Computed values

PET-OMAD-S+D3(BJ) (machine-learned potential) run on Mg2Cd2STe3 [Cm], (010) surface, 4.4 Å film finished: surface energy = 0.5 J/m2
hybrid DFT (HSE06) run on TiNbAl2 [I-4m2], gallium-on-aluminum substitution (GaAl) (site 1 of 2), site fraction 1/18 (remark: doubtful: it includes the strain energy of another functional's geometry) finished: substitution energy = -0.1 eV
SevenNet-0+D3(BJ) (machine-learned potential) run on Hf2Zr3S7Se3 [Cm] finished: compression modulus = 41 GPa
rMS-RPBEl run on CaMg5La2 [C2/m], neutral La vacancy, 32-atom cell finished: density of states N(E) averaged over approximately EF ± 0.4 eV = 0.839 states/eV per atom
hybrid DFT (HSE06) run on Ag4Zn5Al [P4/mmm] finished: density of states N(E) averaged over approximately EF ± 0.2 eV = 0.253 states/eV per atom
DFT (r2SCAN) run on NiV2F12 [P-1] finished: net spin moment = 0.1 μ_B/atom
DFT (r2SCAN) run on Ir5Ni [P4/mmm] finished: density of states N(E) averaged over approximately EF ± 0.4 eV = 1.020 states/eV per atom
DFT (PBEsol) run on tetrataenite (FeNi), (110) surface plane, slab thickness = 8.7 Å finished: ⟨dNN⟩ = 2.440 Å, z_max − z_min of the slab's atomic positions = 6.960 Å, minimum atomic pair distance r_min = 2.423 Å
r2SCAN+rVV10 run on Fr3FeF6 [Fm-3m] finished: largest on-site spin moment = 4.168 μ_B
hybrid DFT (HSE06) run on AuInSn [Cm], neutral Sn interstitial, 36-atom cell, from the pure elements (remark: doubtful: it includes the strain energy of another functional's geometry) finished: E_form = 1.8 eV
DFT (r2SCAN) run on ordered Hf0.875Ti0.125C [P4/mmm], neutral carbon vacancy defect (VC) (site 2 of 4), periodic cell with 32 atoms finished: average outward displacement of the defect's nearest neighbors = 0.064 Å, greatest distance moved by any host atom = 0.078 Å
hybrid DFT (HSE06) run on ordered NbAs0.375P0.625 [Cmm2], neutral phosphorus vacancy defect (VP) (site 1 of 3), periodic cell with 32 atoms finished: density of states N(E) averaged over approximately EF ± 0.4 eV = 0.249 states/eV per atom